First-principles data

DFT (PBEsol) run on Ru₂GaP (#123) finished: D(E) averaged from about 0.4 eV below to about 0.4 eV above E_F = 0.269 states/eV per atom
r2SCAN meta-GGA run on PdNi₂Ge₄ (#166), Pt_Ni, site fraction 1/8 finished: D(E) averaged from about 0.4 eV below to about 0.4 eV above E_F = 0.334 states/eV per atom
r2SCAN meta-GGA run on Ag₃In₄Sn (#156), Cd_In (next to 3 Ag and 9 In), site fraction 1/16 (remark: doubtful) finished: D(E) averaged from about 0.4 eV below to about 0.4 eV above E_F = 0.351 states/eV per atom
r2SCAN meta-GGA run on In₅S₈ (#119), neutral Sᵢ, 26 atoms/cell finished: D(E) averaged from about 0.4 eV below to about 0.4 eV above E_F = 0.041 states/eV per atom
WC run on MnAl₆ (#63) finished: D(E) averaged from about 0.4 eV below to about 0.4 eV above E_F = 0.334 states/eV per atom
r2SCAN meta-GGA run on HfCoIn₅ (#123), neutral V_In (12-fold site), 28 atoms/cell finished: D(E) averaged from about 0.4 eV below to about 0.4 eV above E_F = 0.423 states/eV per atom
rev-vdW-DF2 run on Hf₃NbS₈ (#164) finished: D(E) averaged from about 0.4 eV below to about 0.4 eV above E_F = 0.227 states/eV per atom
DFT-LDA run on Cr5B2P (Fmmm), Sb substituting for Cr (9-fold site), 1 in 20 finished: D(E) averaged from about 0.4 eV below to about 0.4 eV above E_F = 1.004 states/eV per atom
optB88-vdW run on Ti3VGeSi7 (P2) finished: D(E) averaged from about 0.4 eV below to about 0.4 eV above E_F = 0.348 states/eV per atom
WC run on Ca₄Pd₂Au (#166), neutral Au_Pd, 28 atoms/cell finished: D(E) averaged from about 0.4 eV below to about 0.4 eV above E_F = 0.542 states/eV per atom
r2SCAN meta-GGA run on La₄RhPd (#124) finished: D(E) averaged from about 0.4 eV below to about 0.4 eV above E_F = 1.083 states/eV per atom
r2SCAN-L run on ZrTi2Te6 (P-31m), Ta substituting for Ti, 1 in 6 finished: D(E) averaged from about 0.4 eV below to about 0.4 eV above E_F = 0.486 states/eV per atom
OFR2 run on HfZr₂Ti₂N₅ (#107), neutral Ti_Zr (site 2 of 2), 50 atoms/cell finished: D(E) averaged from about 0.4 eV below to about 0.4 eV above E_F = 0.410 states/eV per atom
MS-B86bl run on TaCrB4 (P6/mmm) finished: D(E) averaged from about 0.4 eV below to about 0.4 eV above E_F = 0.286 states/eV per atom, spin polarization P close to the Fermi level = 21.89 %, largest local magnetic moment (spin contribution) = 2.136 μB
DFT (PBEsol) run on Au₈CuIn₂ (#71) finished: D(E) averaged from about 0.4 eV below to about 0.4 eV above E_F = 0.316 states/eV per atom
DFT (PBEsol) run on Ti₅Co₄Pd (#123) finished: D(E) averaged from about 0.4 eV below to about 0.4 eV above E_F = 1.137 states/eV per atom, spin polarization P close to the Fermi level = 14.42 %, largest local magnetic moment (spin contribution) = 0.772 μB
HSE06 hybrid DFT run on ZnNi2Se4 (I41/amd), neutral Zn vacancy, 28-atom cell finished: D(E) averaged from about 0.4 eV below to about 0.4 eV above E_F = 0.503 states/eV per atom
r2SCAN+D3(BJ)-ATM run on Zr₂CuP (#38), neutral V_P, 28 atoms/cell finished: D(E) averaged from about 0.4 eV below to about 0.4 eV above E_F = 0.697 states/eV per atom
rev-vdW-DF2 run on Ca₂Ir₃Si (#166), As_Si, site fraction 1/4 finished: D(E) averaged from about 0.4 eV below to about 0.4 eV above E_F = 0.661 states/eV per atom
r2SCAN meta-GGA run on D024 ZrPt3 (P63/mmc), Y substituting for Zr (site 2 of 2), 1 in 8 finished: D(E) averaged from about 0.4 eV below to about 0.4 eV above E_F = 0.319 states/eV per atom
HISS run on PdAl₂ (#225), Li_Pd, site fraction 1/8 finished: D(E) averaged from about 0.4 eV below to about 0.4 eV above E_F = 0.324 states/eV per atom
AM05 run on B2 FeSi, Sb_Si, site fraction 1/16 finished: D(E) averaged from about 0.4 eV below to about 0.4 eV above E_F = 0.654 states/eV per atom
DFT (PBEsol) run on Ta3Sn (Pm-3n), Ca substituting for Sn, 1 in 8 finished: D(E) averaged from about 0.4 eV below to about 0.4 eV above E_F = 0.949 states/eV per atom
r2SCAN meta-GGA run on Ta4AlC3 (P63/mmc), F substituting for C (site 2 of 2), 16.7% F finished: D(E) averaged from about 0.4 eV below to about 0.4 eV above E_F = 0.406 states/eV per atom